Simulation summary

Sc2Rh4Ir2B in I4/mmm by DFT-r2SCAN -> σ_abs/V for a small spherical nanoparticle in water at λ = 400–700 nm 12 μm²/μm³, σ_abs/V for a small spherical nanoparticle in water at λ = 700–1350 nm 5.3 μm²/μm³
In₉Ag₂Ba in P6/mmm, no. 191 by DFT-r2SCAN -> σ_abs/V for a small spherical nanoparticle in water at λ = 400–700 nm 9.8 μm²/μm³, σ_abs/V for a small spherical nanoparticle in water at λ = 700–1350 nm 2.0 μm²/μm³
Ba3Zn8 in Immm by DFT-r2SCAN -> σ_abs/V for a small spherical nanoparticle in water at λ = 400–700 nm 32 μm²/μm³, σ_abs/V for a small spherical nanoparticle in water at λ = 700–1350 nm 4.5 μm²/μm³
Sc3Pd2Pt in P-3m1 by DFT-r2SCAN -> σ_abs/V for a small spherical nanoparticle in water at λ = 400–700 nm 32 μm²/μm³, σ_abs/V for a small spherical nanoparticle in water at λ = 700–1350 nm 6.1 μm²/μm³
ScTi2PtN in I4/mcm by DFT-r2SCAN -> σ_abs/V for a small spherical nanoparticle in water at λ = 400–700 nm 15 μm²/μm³, σ_abs/V for a small spherical nanoparticle in water at λ = 700–1350 nm 4.0 μm²/μm³
RuTa₃N in Cmcm, no. 63 by DFT-r2SCAN -> σ_abs/V for a small spherical nanoparticle in water at λ = 400–700 nm 12 μm²/μm³, σ_abs/V for a small spherical nanoparticle in water at λ = 700–1350 nm 4.3 μm²/μm³
Sn₃CuNb₁₂ in Pmmm, no. 47 by DFT-r2SCAN -> σ_abs/V for a small spherical nanoparticle in water at λ = 400–700 nm 12 μm²/μm³, σ_abs/V for a small spherical nanoparticle in water at λ = 700–1350 nm 4.0 μm²/μm³
Ga₃AuLa₂ in Pmm2, no. 25 by DFT-r2SCAN -> σ_abs/V for a small spherical nanoparticle in water at λ = 400–700 nm 19 μm²/μm³, σ_abs/V for a small spherical nanoparticle in water at λ = 700–1350 nm 7.9 μm²/μm³
Y₆P₅F in C2/m, no. 12 by DFT-r2SCAN -> σ_abs/V for a small spherical nanoparticle in water at λ = 400–700 nm 11 μm²/μm³, σ_abs/V for a small spherical nanoparticle in water at λ = 700–1350 nm 16 μm²/μm³
Bi₄SnIn₄ in I4/m, no. 87 by r2SCAN+rVV10 -> σ_abs/V for a small spherical nanoparticle in water at λ = 400–700 nm 7.6 μm²/μm³, σ_abs/V for a small spherical nanoparticle in water at λ = 700–1350 nm 1.9 μm²/μm³
Mg4PdPt5 in Pmmm by DFT-r2SCAN -> σ_abs/V for a small spherical nanoparticle in water at λ = 400–700 nm 19 μm²/μm³, σ_abs/V for a small spherical nanoparticle in water at λ = 700–1350 nm 4.9 μm²/μm³
Ni5GeSb in P4/mmm by DFT-r2SCAN -> σ_abs/V for a small spherical nanoparticle in water at λ = 400–700 nm 21 μm²/μm³, σ_abs/V for a small spherical nanoparticle in water at λ = 700–1350 nm 3.6 μm²/μm³
In₄Ni₄Ba₃ in I4̄3m, no. 217 by DFT-r2SCAN -> σ_abs/V for a small spherical nanoparticle in water at λ = 400–700 nm 23 μm²/μm³, σ_abs/V for a small spherical nanoparticle in water at λ = 700–1350 nm 6.4 μm²/μm³
Fe6CN in R-3 by DFT-r2SCAN -> σ_abs/V for a small spherical nanoparticle in water at λ = 400–700 nm 14 μm²/μm³, σ_abs/V for a small spherical nanoparticle in water at λ = 700–1350 nm 5.1 μm²/μm³
Sn₂AuBa in Cmcm, no. 63 by DFT-r2SCAN -> σ_abs/V for a small spherical nanoparticle in water at λ = 400–700 nm 12 μm²/μm³, σ_abs/V for a small spherical nanoparticle in water at λ = 700–1350 nm 6.1 μm²/μm³
Sn₄RuNi in I4/mcm, no. 140 by DFT-r2SCAN -> σ_abs/V for a small spherical nanoparticle in water at λ = 400–700 nm 11 μm²/μm³, σ_abs/V for a small spherical nanoparticle in water at λ = 700–1350 nm 5.7 μm²/μm³